BiGaTeO$_{6}$ (No. 149), (11$\bar{2}$0) facet, film thickness 10.4 Å / HSEsol+SOC (remark: doubtful: it includes the strain energy of another functional's geometry) / surface energy: 1.1 J/m²
MoRu$_{2}$Ni$_{2}$ intermetallic (No. 107), Pb at the Mo position (Pb$_{Mo}$), 1 out of 5 / PBEsol+DMFT / largest lasting moment of a d shell in the paramagnet: 0.290 μB / largest instantaneous moment of a d shell: 1.770 μB
RuRh$_{8}$ intermetallic (No. 139), (100) facet, film thickness 4.0 Å / r2SCAN / density of states within about 0.2 eV of the Fermi level: 1.619 states/eV per atom
ScV$_{2}$ intermetallic (No. 139), (110) facet, film thickness 11.2 Å / HSE06 / work function: 4.0 eV
Pt$_{5}$Sn intermetallic (No. 12), (100) facet, film thickness 16.7 Å / r2SCAN / work function: 5.1 eV
K2NiF4-type dicalcium silicate, Sr at the Ca position (Sr$_{Ca}$), 1 out of 10 / LDA / calculated widest gap near the Fermi level: 4.220 eV / calculated gap between filled and empty levels: 4.220 eV
Ta$_{4}$Cr$_{9}$ intermetallic (No. 166), neutral Ta vacancy defect (v$_{Ta}$) (16-fold site), calculated in a cell of 52 atoms / PBEsol / density of states within about 0.4 eV of the Fermi level: 0.922 states/eV per atom
TiNi$_{4}$Cu$_{3}$ intermetallic (No. 139) / r2SCAN / volume: 11 Å³ per atom
MgOsO4 (Cmmm), (010) surface, 9.7 Å film / r2SCAN / mean distance to the nearest neighbour: 1.898 Å / distance between the film's outermost nuclei: 9.023 Å / shortest distance between two atoms: 1.795 Å
CrCo intermetallic (No. 51) / PBEsol / volume: 11 Å³ per atom
MnCoNi$_{2}$ intermetallic (No. 123), vanadium at the Mn position, 1 out of 8 / r2SCAN (remark: doubtful) / substitution energy: 0.2 eV
Mg4Pd3 (R-3), neutral Pd-on-Mg antisite (next to 7 Mg and 7 Pd), 28-atom cell / LDA / density of states within about 0.4 eV of the Fermi level: 0.399 states/eV per atom
Mg$_{2}$Y$_{3}$ intermetallic (No. 123), (110) facet, film thickness 10.4 Å / PBEsol / density of states within about 0.2 eV of the Fermi level: 1.355 states/eV per atom
Pb$_{2}$Sn$_{4}$S$_{3}$Se$_{3}$ (No. 10), (110) facet, film thickness 7.2 Å / HSE06 / electron affinity: 4.2 eV
MgHgZn$_{2}$Se$_{3}$S (No. 8) / HSE06 / elastic Debye temperature: 233.4 K
MoPt3Cu2 (P4/mmm), (101) surface, 8.0 Å film / HSE06 / density of states within about 0.2 eV of the Fermi level: 0.474 states/eV per atom
Pb$_{2}$GeBr$_{6}$ (No. 162), atomically thin sheet, number of layers: 2 / LDA / ionization potential: 6.7 eV
MgScRhPd intermetallic (No. 216), (110) facet, film thickness 11.2 Å / HSE06 / work function: 4.0 eV
ordered ScSe$_{0.8}$S$_{0.2}$ (No. 71) / PET-MAD-S 1.6 (machine-learned potential) / formation energy: -1.9 eV per atom
RbAgS$_{3}$ (rubidium silver sulfide), (001) thin film, thickness ≈ 10 Å, indices referred to the ordered cell, Te substituted for the outermost S / HSE06 / electron affinity: 3.1 eV
Mg4Hf4Cu3AgIn4 (P-43m) / r2SCAN / volume: 19 Å³ per atom
KBaTa$_{2}$O$_{6}$ (potassium barium tantalum oxide) (No. 139), C at the O position (C$_{O}$), 1 out of 18 / r2SCAN+D3(BJ) / substitution energy: 6.3 eV
Pb$_{3}$S$_{2}$Se (No. 11), (010) facet, film thickness 8.4 Å / HSE12s / calculated band gap: 1.9 eV
NbRu$_{3}$ intermetallic (No. 194), (0001) facet, film thickness 4.3 Å / HSE06 (remark: doubtful: it includes the strain energy of another functional's geometry) / surface energy: 2.4 J/m²
Zr$_{3}$NbTe$_{8}$ (zirconium niobium telluride) (No. 166), atomically thin sheet, number of layers: 2 / r2SCAN+D3(BJ) (remark: doubtful) / density of states within about 0.2 eV of the Fermi level: 0.255 states/eV per atom
Ta$_{2}$Se (tantalum selenide), neutral Ta vacancy defect (v$_{Ta}$) (13-fold site) in a sheet, calculated in a cell of 54 atoms / mBEEF / density of states within about 0.4 eV of the Fermi level: 0.516 states/eV per atom
Sr$_{2}$Mg$_{2}$Zn$_{3}$AuGa$_{4}$ (No. 8) / PBEsol / formation energy: -0.4 eV per atom
Sc$_{2}$Co$_{3}$In intermetallic (No. 194) / SOGGA / density of states within about 0.4 eV of the Fermi level: 1.074 states/eV per atom / spin polarisation near the Fermi level: -37.72 % / largest spin moment on one atom: 0.809 μB
Zn$_{2}$SiF$_{8}$ (No. 12) / PBEsol / volume: 11 Å³ per atom
Ta$_{3}$C$_{2}$ (tantalum carbide) (No. 167), (10$\bar{1}$1) facet, film thickness 6.7 Å / MS-B86bl / density of states within about 0.2 eV of the Fermi level: 0.593 states/eV per atom
Hf3Zr3AuSb2 (P31m), As substituting for Sb, 1 in 6 / PBEsol / density of states within about 0.4 eV of the Fermi level: 0.634 states/eV per atom
GdHg intermetallic (No. 221), (110) facet, film thickness 10.4 Å / HSE06 / net magnetic moment: 3.9 μB per atom